DFT (r2SCAN) run on HfTi2N3 in Immm, orthorhombic finished: heat of formation = -1.91 eV/atom
DFT (r2SCAN) run on anticotunnite Mg2Si finished: total magnetic moment per atom = 0.00 μB/atom
DFT (LDA) run on GaZr6N3 in P2_1/m, monoclinic, (20-1) facet finished: surface energy γ = 1.69 J m⁻²
DFT (r2SCAN) run on AlZr3N2 in P6_3/mmc, hexagonal, (10-10) facet (remark: on (10−10), next to Al and Zr) finished: r2SCAN dissociative adsorption energy of H2 (adjacent fragments) = -1.98 eV
r2SCAN+rVV10 run on CsI7 in Cmcm, orthorhombic, (112) facet (remark: perhaps lowered by a distortion) finished: surface energy γ = 0.09 J m⁻²
DFT (r2SCAN) run on Ir2InB2 in I4/mmm, (105) surface finished: E_vac − E_F = 4.51 eV
DFT (r2SCAN) run on B2 TmIr, (221) facet finished: E_vac − E_F = 3.35 eV
DFT (r2SCAN) run on LiBa4Mo2N7 in P2/c, monoclinic finished: total magnetic moment per atom = 0.00 μB/atom